Simulation summary

crystal	system	functional	remark	result
O_i near the SiO₂/4H-SiC(1-100) interface	0.0 Å into 4H-SiC from interface 2, bonded to 1 C + 1 Si at charge +1 and to 2 Si at charge -2	r2SCAN	one site in one model; a metastable level in HSE06; its rebonding leaves an atom further out short of a bond; the defect moves or rebonds away from this site; its depth differs with its charge; the same calculation in HSE06 missed its lab check	(-1/-2) charge transition level above the VBM of 4H-SiC 1.98 eV
Au at the coincidence interface of Mo(110) with Ru(0001)	one solute atom per 1.05 nm², matched at 15:16 surface cells, rotated by 24.7°, Ru strained by 3% and 0.9%	r2SCAN	not checked against measurements; an idealized interface, with no sites tried inside the Ru	E_seg,min (from a bulk Mo substitutional site, negative if bound) -0.74 eV
H/Ge(001)-(2×1)	reaction Ge2H6(g) + H* → GeH3* + GeH4(g) (exchange with a surface group; the molecule's Ge atom gives one of its own H atoms to the leaving group, and takes the surface's) at a surface Sn atom next to Ge, 2.56 nm² simulation cell	ωB97M-V//r²SCAN+rVV10	not checked against measurements	E_ads of the unreacted molecule (negative = bound) -0.47 eV; overall reaction energy at the best site found, separated reactants to separated products -0.38 eV
surface-fluorinated bixbyite Y₂O₃(111) (3.1 F_br/nm²)	surface O atom (bonded to 3 Y, and to Si of the adsorbate; 0.2 Å below the adsorbate-free surface's top heavy atom) beside reacted SiMe3Cl (split into C3H9Si (on O) and Cl (on Y)), 0.52 nm⁻² coverage	r²SCAN+rVV10	other products may be lower	smallest bonded O–Y distance 2.42 Å; distance from O to its farthest bonded Y neighbor 2.47 Å; bond length between surface O and adsorbate Si 1.67 Å